Computed values

1. bulk ScF3 (Pm-3m), etch reaction ScF3(s) + 3 HCOOH(g) → Sc(HCOO)3(g) + 3 HF(g): ωB97M-V//r2SCAN+rVV10 (remark: only r2SCAN+rVV10 has a lab check's verdict) overall reaction energy per atom removed 3.37 eV
2. gas-phase reaction NH3 + cyclo[OSiH2OSiH2OSiH2OSiH2] → NH2SiH2OSiH2OSiH2OSiH2OH, second reactant: a molecular model of a siloxane ring of four Si; surface modeled: silica: ωB97X-D3(BJ) H-N distance (broken bond, in the product) 4.11 Å, H-N Mayer bond order (broken bond, in the product) 0.00, H-O distance (new bond in the product) 0.97 Å, H-O Mayer bond order (new bond in the product) 0.91, Si-N distance (new bond in the product) 1.70 Å, Si-N Mayer bond order (new bond in the product) 1.23
3. non-crystalline SiO2 with 4.1 surface OH groups per square nanometer, reaction O-H* + Hf(NMe2)4 → O-Hf(NMe2)3* + HNMe2 (Hf(NMe2)4 = tetrakis(dimethylamido)hafnium) at a full inhibitor layer of 1,3-dimethylimidazol-2-ylidene (bound by IMe + H* → C5H9N2*; 0.7 per nm²), 1.45 nm² cell, gas at 10 Pa: transition-state theory on HSE06-D3(BJ)//r2SCAN+rVV10 (remark: not checked against measurements; from a constrained structure, not a true saddle; one patch of a glass that a learned potential made; the slab has a lower form; with estimated vibrations) log10 of the net rate per site in s⁻¹, ignoring competing reactions (150 °C) 1.6, log10 of the net rate per site in s⁻¹, ignoring competing reactions (250 °C) 0.2, log10 of the net rate per site in s⁻¹, ignoring competing reactions (350 °C) -0.7
4. Y-doped wurtzite Al0.75Sc0.25N with Y on 8.33% of cation sites, (0001) film at -3% biaxial strain, one quasi-random Al32Sc12Y4N48 cell, single domain: DFT-LDA (remark: the same calculation in r2SCAN+rVV10 missed its lab check) piezoelectric constant d33,f of a clamped film (along its normal) 6.73 pm/V